Computed values

Formula; Symmetry; Case; Method; Result; lab value
Br|Si5|Br at +2.1% strain with 4×10¹² holes per cm²; -; -; LDA (rigid bands); "Stark-effect gap shift ΔE_g -89 meV; V_gate -1.32 V; capacitive equivalent oxide thickness (CET) 1.71 nm"; -
rock-salt HfN; Fm-3m; no spin; DFT-r2SCAN; "density 13.80 g cm⁻³; energy of cohesion 7.45 eV per atom; N(E_F) 0.30 per eV per atom"; "HfN (NaCl type, Fm-3m): cohesive energy 7.99 eV per atom; HfN (cubic, Fm-3m): density 13.9 g/cm³"